Calculated properties

Compound & System & Theory & Remark & Isotropic ¹³⁹La hyperfine coupling a [MHz] & Axial ¹³⁹La hyperfine coupling b (A∥ = a + 2b) [MHz] \\
\hline
hexagonal lanthanum(III) oxide & (Hf_La + V_La) complex, charge -1, spin 1/2, about C1 symmetry, nucleus: La with 7 O at 2.38 to 2.79 Å, 2.57 Å from the atom with the most spin & DD-PBE0 on HSE06 geometries & this charge is never the stable one; not fully relaxed; the isotropic part lacks core polarization & -11.3 & 1.34 \\